First-principles data

With r²SCAN+rVV10 with HSE06 band edges, we obtain for a cubic SiGe(110)/tetragonal CuAlSe$_{2}$(110) junction (remark: not checked against measurements) a conduction-band edge of SiGe above that of CuAlSe$_{2}$ of -0.17 eV.

With r²SCAN+rVV10 with HSE06 band edges, we obtain for Fm-3m PbS(100) on P42/mnm MgSb2O6(100) (remark: this method missed its lab check) a conduction-band edge of PbS above that of MgSb$_{2}$O$_{6}$ of 0.82 eV.

Calculations on a cubic PbS(100)/rock-salt MgO(100) junction with r²SCAN+rVV10 with HSE06 band edges (remark: this method missed its lab check) yield a conduction-band edge of PbS above that of MgO of -4.64 eV.

With r²SCAN+rVV10 with HSE06 band edges, we obtain for a cubic AlAs(111)A/orthorhombic BiF$_{3}$(101) junction (remark: this method missed its lab check) a conduction-band edge of AlAs above that of BiF$_{3}$ of 0.03 eV.

With r²SCAN+rVV10 with HSE06 band edges, we obtain for a cubic PbS(100)/hexagonal BN(0001) junction a conduction-band edge of PbS above that of BN of -2.83 eV.

With r²SCAN+rVV10 with HSE06 band edges, we obtain for Pnma GeSe(001) on Fm-3m PoO2(110) (remark: this method missed its lab check) a conduction-band edge of GeSe above that of PoO$_{2}$ of 0.85 eV.

With r²SCAN+rVV10 with HSE06 band edges, we obtain for a monoclinic Cu$_{2}$SnS$_{3}$(010)/cubic PbSe(110) junction (remark: this method missed its lab check) a conduction-band edge of Cu$_{2}$SnS$_{3}$ above that of PbSe of 0.00 eV.

Calculations on P63/mmc WS2(0001) on R-3m Bi2GeTe4(0001) with r²SCAN+rVV10 with HSE06 band edges (remark: this method missed its lab check) yield a conduction-band edge of WS$_{2}$ above that of Bi$_{2}$GeTe$_{4}$ of 0.96 eV.

Calculations on a tetragonal ZrO$_{2}$(001)/tetragonal Bi$_{2}$O$_{2}$Te(112) junction with r²SCAN+rVV10 with HSE06 band edges yield a conduction-band edge of ZrO$_{2}$ above that of Bi$_{2}$O$_{2}$Te of 1.64 eV.

Calculations on Fm-3m PbSe(100) on F-43m AlAs(110) with r²SCAN+rVV10 with HSE06 band edges (remark: this method missed its lab check) yield a conduction-band edge of PbSe above that of AlAs of -1.28 eV.

With r²SCAN+rVV10 with HSE06 band edges, we obtain for a cubic Si(100)/orthorhombic PbBr$_{2}$(001) junction (remark: this method missed its lab check) a conduction-band edge of Si above that of PbBr$_{2}$ of 0.00 eV.

With r²SCAN+rVV10 with HSE06 band edges, we obtain for an orthorhombic LaYO$_{3}$(100)/tetragonal BiOI(001) junction (remark: this method missed its lab check) a conduction-band edge of LaYO$_{3}$ above that of BiOI of 4.83 eV.

With r²SCAN+rVV10 with HSE06 band edges, we obtain for a zircon-type ZrSiO$_{4}$(100)/tetragonal Bi$_{2}$O$_{2}$Se(101) junction a conduction-band edge of ZrSiO$_{4}$ above that of Bi$_{2}$O$_{2}$Se of 1.27 eV.

With r²SCAN+rVV10 with HSE06 band edges, we obtain for a rhombohedral Bi$_{2}$GeTe$_{4}$(0001)/orthorhombic SrV$_{2}$O$_{6}$(100) junction (remark: this method missed its lab check) a conduction-band edge of Bi$_{2}$GeTe$_{4}$ above that of SrV$_{2}$O$_{6}$ of -0.52 eV.

Calculations on a tetragonal Bi$_{2}$O$_{2}$Se(103)/tetragonal AlGaAs$_{2}$(100) [zincblende (110)] junction with r²SCAN+rVV10 with HSE06 band edges (remark: this method missed its lab check) yield a conduction-band edge of Bi$_{2}$O$_{2}$Se above that of AlGaAs$_{2}$ of -1.57 eV.

With r²SCAN+rVV10 with dielectric-dependent hybrid r²SCAN band edges, we obtain for a tetragonal ZnSiAs$_{2}$(101)/tetragonal AgGaS$_{2}$(101) junction (remark: this method missed its lab check) a conduction-band edge of ZnSiAs$_{2}$ above that of AgGaS$_{2}$ of -0.01 eV.